Simulation summary

crystal & space group & system & functional & remark & result \\
\hline
RhAl & Pm-3m & interstitial H, most stable site, H next to 2 Rh & DFT-r2SCAN & - & minimum H-Rh distance 1.64 Å; H offset from the nearest ideal Rh position 1.49 Å \\
H at the Σ3(111)[1-10] coherent twin boundary in fcc Rh & - & interstitial, 5.33 solute atoms per nm² & DFT-r2SCAN & the solute's site lies off the boundary plane & shortest H–Rh interatomic distance 1.94 Å; Bader-analysis charge state of the hydrogen solute (negative = electrons gained) -0.11 e; extra boundary-normal displacement of the grains compared with the clean boundary (positive = expansion) 0.08 Å \\